| Crystal | Symmetry | Case | Theory | Remark | Result |
|---|---|---|---|---|---|
| carbon–neon neutral-atom pair in isolation | - | lowest-energy state found, with respect to the isolated atoms | scalar-relativistic CCSD(T) | not checked against measurements | potential energy of interaction with the atoms 0.7 Å apart 54.27 eV; potential energy of interaction with the atoms 0.8 Å apart 31.31 eV; potential energy of interaction with the atoms 0.9 Å apart 18.77 eV; potential energy of interaction with the atoms 1 Å apart 11.76 eV; potential energy of interaction with the atoms 1.1 Å apart 7.734 eV; potential energy of interaction with the atoms 1.2 Å apart 5.303 eV |
| Re | P63/mmc | I2 stacking fault on (0001), under 3% compressive strain along the plane's normal, counting the work against that constant stress | DFT-r2SCAN | not checked against measurements | fault energy per unit area 219 mJ/m² |
| clean Si(001)-2×1 | - | reaction Si2H6(g) → Si2H5* + H* (dissociative adsorption; Si2H5 goes to the Ga atom and H to the Si atom) at the two atoms of one dimer (bare Si and bare Ga), 2.36 nm² cell | RPBE//r2SCAN+rVV10 | not checked against measurements; one fragment hasn't reached its own site; other bonds change too | reaction energy from separated reactants to product 0.01 eV |
| gas-phase ion-pair formation e⁻ + GeHMeCl2 → GeHCl2⁻ + CH3⁺ + e⁻ | - | - | r2SCAN-D4//ωB97X-D3(BJ) | not checked against measurements | thermodynamic threshold energy at 0 K 10.34 eV |
| diffusion of the interstitial O along the Σ3 (112)[1-10] symmetric tilt grain boundary in CsCl-type RhAl | - | - | DFT-PBEsol | not checked against measurements | defect segregation energy with respect to bulk RhAl (negative = bound) -1.69 eV |
| amorphous indium gallium zinc oxide with an atomic ratio of In:Ga:Zn = 3:1:1 | - | In atom (with a share of the trapped electrons; neighbours O at 2.24, 2.31, 2.34, 2.36 and 2.47 Å; nearest metal Zn at 3.04 Å; 3.02 Å from the defect) at interstitial H (charge -1; as a hydroxyl; nearest metals In at 2.7 Å, In at 2.7 Å, In at 3.0 Å, In at 3.3 Å and In at 3.5 Å) | DFT-r2SCAN | a learned potential made the glass; it may ionize in a larger cell; metals trap two of the electrons, and in HSE06 such forms are almost never as stable as charge +1 | gain ΔNs in sphere-integrated s-state occupation, referenced to the same atom in the defect-free system 0.18 |
| wurtzite-type AlN containing Hf at 6.25% of cation sites and charge-balancing cation vacancies at 2.08% of cation sites | - | film orientation (0001), -2% biaxial strain, Al₄₄Hf₃N₄₈ simulation cell, one quasi-random structure | r2SCAN+rVV10 | this method missed its lab check | piezoelectric coupling coefficient kt^2 4.8 % |
| CHCHCHC* → CHCHC* + CH* on the Ni/Si-terminated NiSi(010) surface (b < a < c) | - | - | rev-vdW-DF2 | not checked against measurements; the surface itself rearranges | ΔrE for separately adsorbed species 0.11 eV |